formula & space group & case & method & DOS within ~0.2 eV of E$_{F}$ [states/eV per atom] \\
\hline
LuNi$_{2}$Ge$_{2}$ (100) & I4/mmm & 8.1 Å slab & DFT-r2SCAN & 0.557 \\